Calculated properties

r2SCAN shifted to the HSE06 gap predicts that barium samarium titanium oxide (BaSm₂Ti₃O₁₀) (space group Cmcm) (remark: 4f levels left out) has a direct absorption onset at α = 1 μm⁻¹ of 4.24 eV, a calculated absorption onset relative to the band gap of 0.70 eV, a direct absorption onset at α = 10 μm⁻¹ of 4.92 eV, a direct-transition absorption coefficient α(589 nm) of 0.00 per μm and a theoretical maximum power conversion efficiency of a 0.5 μm thick solar cell from direct absorption of 0.1 %.